compound & symmetry & method & spin-phonon shift at the Brillouin zone centre [cm⁻¹] & lowest Γ-point optical phonon frequency across both magnetic orders [cm⁻¹] \\
\hline
CuMn2P2N5 & Cmc21, No. 36 & r2SCAN+U & 19 & 83 \\
CoFeVO4 & P41, No. 76 & r2SCAN+U & 38 & 123 \\
KMn2HTe2 & Pmmn, No. 59 & r2SCAN+rVV10 & 26 & 38 \\